* NiS2(100) surface [Pnnm], 18.1 Å thick film: PET-OMat-S (machine-learned potential) surface formation energy 0.53 J/m^2
* ordered BaSe0.8Te0.2(100) surface [Immm], 4.7 Å thick film: HSE nearest-neighbor distance averaged over all atoms 3.145 Å, distance between the top and bottom atomic planes of the slab 9.514 Å, shortest nearest-neighbor distance 3.109 Å
* ordered Ba0.5Ca1.5CoNaN [Fmmm]: r²SCAN-L electronic DOS in a window of about ±0.4 eV centered on the Fermi energy 0.556 states/eV per atom
* Ni4Ta3 [I4/mmm]: GGA-PBEsol E_form -0.29 eV atom⁻¹